formula & system & functional & result \\
\hline
vacancy-ordered double perovskite Rb₂PdCl₆(111) surface & 22.7 Å thick film & HSE06 & E_vac − E_CBM 5.2 eV \\
CsCl-type ScAg(110) surface & 9.7 Å thick film & PBE & theoretical electronic band gap 0.0 eV \\